{"formula": "monoclinic NS₅Y₅", "sg": "C2/m", "xc": "r²SCAN", "unscreened Drude ħω_p [eV]": 3.84, "lowest principal unscreened plasma frequency [eV]": 3.38, "ħω of the lowest plasmon [eV]": 1.78, "photon-energy span of the clear window above the plasmon [eV]": 1.32, "opaque-surface solar absorptance α_sol [%]": 61, "visible light transmittance of a 10 nm film [%]": 90}
{"formula": "tetragonal La₅Sn₂N₂ (lanthanum tin nitride)", "sg": "P4/mmm", "xc": "r2SCAN+rVV10", "unscreened Drude ħω_p [eV]": 2.17, "lowest principal unscreened plasma frequency [eV]": 1.43, "ħω of the lowest plasmon [eV]": 11.37, "opaque-surface solar absorptance α_sol [%]": 59, "visible light transmittance of a 10 nm film [%]": 30, "hyperbolic spectral bandwidth Δ(ħω) [eV]": 0.00}
{"formula": "BaPd2As2", "sg": "P4/nmm", "xc": "r²SCAN", "unscreened Drude ħω_p [eV]": 4.12, "lowest principal unscreened plasma frequency [eV]": 1.37, "ħω of the lowest plasmon [eV]": 12.62, "plasmonic figure of merit −ε′/ε″ at 633 nm": 0.69, "opaque-surface solar absorptance α_sol [%]": 42, "visible light transmittance of a 10 nm film [%]": 56}
{"formula": "Mg6PdGa2", "sg": "P-62m", "xc": "r²SCAN", "unscreened Drude ħω_p [eV]": 5.33, "lowest principal unscreened plasma frequency [eV]": 5.07, "ħω of the lowest plasmon [eV]": 12.21, "plasmonic figure of merit −ε′/ε″ at 633 nm": 1.0, "opaque-surface solar absorptance α_sol [%]": 24, "visible light transmittance of a 10 nm film [%]": 17}
{"formula": "α-B₂CU", "xc": "r²SCAN", "unscreened Drude ħω_p [eV]": 2.72, "lowest principal unscreened plasma frequency [eV]": 1.68, "ħω of the lowest plasmon [eV]": 18.44, "opaque-surface solar absorptance α_sol [%]": 49, "visible light transmittance of a 10 nm film [%]": 28, "hyperbolic spectral bandwidth Δ(ħω) [eV]": 0.00}
{"formula": "tetragonal As₂La₃N₃Ni₂", "sg": "I4/mmm", "xc": "r²SCAN", "unscreened Drude ħω_p [eV]": 3.00, "lowest principal unscreened plasma frequency [eV]": 1.13, "ħω of the lowest plasmon [eV]": 12.83, "opaque-surface solar absorptance α_sol [%]": 63, "visible light transmittance of a 10 nm film [%]": 45, "hyperbolic spectral bandwidth Δ(ħω) [eV]": 0.21}
{"formula": "cubic Sr-Pd-In compound Sr₃Pd₆In₂", "sg": "Im3̄m", "xc": "r²SCAN", "unscreened Drude ħω_p [eV]": 3.01, "ħω of the lowest plasmon [eV]": 9.75, "plasmonic figure of merit −ε′/ε″ at 633 nm": 0.46, "opaque-surface solar absorptance α_sol [%]": 42, "visible light transmittance of a 10 nm film [%]": 40, "mean imaginary dielectric constant ε₂ due to interband transitions at wavelengths of 800 to 2500 nm": 32}
{"formula": "ZrRhCu2", "sg": "I-4m2", "xc": "r²SCAN", "unscreened Drude ħω_p [eV]": 4.24, "lowest principal unscreened plasma frequency [eV]": 4.18, "ħω of the lowest plasmon [eV]": 13.84, "opaque-surface solar absorptance α_sol [%]": 46, "visible light transmittance of a 10 nm film [%]": 15, "hyperbolic spectral bandwidth Δ(ħω) [eV]": 0.00}
{"formula": "tetragonal Sc-Rh-Zn compound Sc₃Rh₂Zn", "sg": "P4/mmm", "xc": "r²SCAN", "unscreened Drude ħω_p [eV]": 4.52, "ħω of the lowest plasmon [eV]": 12.33, "plasmonic figure of merit −ε′/ε″ at 633 nm": 0.33, "opaque-surface solar absorptance α_sol [%]": 43, "visible light transmittance of a 10 nm film [%]": 41, "hyperbolic spectral bandwidth Δ(ħω) [eV]": 0.00}
{"formula": "orthorhombic Ir₂LaMg₃PtY₂", "sg": "Amm2", "xc": "r²SCAN", "unscreened Drude ħω_p [eV]": 2.85, "lowest principal unscreened plasma frequency [eV]": 2.34, "ħω of the lowest plasmon [eV]": 12.24, "plasmonic figure of merit −ε′/ε″ at 633 nm": 0.15, "opaque-surface solar absorptance α_sol [%]": 40, "visible light transmittance of a 10 nm film [%]": 24}
{"formula": "ScMgAgIn", "sg": "F-43m", "xc": "r²SCAN", "unscreened Drude ħω_p [eV]": 5.05, "ħω of the lowest plasmon [eV]": 11.68, "plasmonic figure of merit −ε′/ε″ at 633 nm": 0.13, "opaque-surface solar absorptance α_sol [%]": 43, "visible light transmittance of a 10 nm film [%]": 38, "mean imaginary dielectric constant ε₂ due to interband transitions at wavelengths of 800 to 2500 nm": 25}
{"formula": "tetragonal LiLa₂Pt₄Ge₃ (lithium lanthanum platinum germanide)", "sg": "P4̄m2", "xc": "r²SCAN", "unscreened Drude ħω_p [eV]": 3.75, "lowest principal unscreened plasma frequency [eV]": 2.51, "ħω of the lowest plasmon [eV]": 13.16, "plasmonic figure of merit −ε′/ε″ at 633 nm": 0.08, "opaque-surface solar absorptance α_sol [%]": 46, "visible light transmittance of a 10 nm film [%]": 40}
{"formula": "rhombohedral Sc-Ni-Cu-Al compound Sc₄NiCu₂Al", "sg": "R3̄m", "xc": "r²SCAN", "unscreened Drude ħω_p [eV]": 4.28, "lowest principal unscreened plasma frequency [eV]": 3.85, "ħω of the lowest plasmon [eV]": 13.53, "opaque-surface solar absorptance α_sol [%]": 44, "visible light transmittance of a 10 nm film [%]": 35, "hyperbolic spectral bandwidth Δ(ħω) [eV]": 0.00}
{"formula": "ScMgSn", "sg": "P63/mmc", "xc": "r²SCAN", "unscreened Drude ħω_p [eV]": 3.43, "lowest principal unscreened plasma frequency [eV]": 2.91, "ħω of the lowest plasmon [eV]": 13.83, "opaque-surface solar absorptance α_sol [%]": 47, "visible light transmittance of a 10 nm film [%]": 30, "hyperbolic spectral bandwidth Δ(ħω) [eV]": 0.00}
{"formula": "TiPo", "sg": "P63/mmc", "xc": "r²SCAN", "unscreened Drude ħω_p [eV]": 1.61, "ħω of the lowest plasmon [eV]": 16.45, "opaque-surface solar absorptance α_sol [%]": 64, "visible light transmittance of a 10 nm film [%]": 47, "mean imaginary dielectric constant ε₂ due to interband transitions at wavelengths of 800 to 2500 nm": 14}
{"formula": "SrPt2Al5", "sg": "Immm", "xc": "r²SCAN", "unscreened Drude ħω_p [eV]": 4.91, "lowest principal unscreened plasma frequency [eV]": 4.42, "ħω of the lowest plasmon [eV]": 15.08, "plasmonic figure of merit −ε′/ε″ at 633 nm": 0.24, "opaque-surface solar absorptance α_sol [%]": 39, "visible light transmittance of a 10 nm film [%]": 28}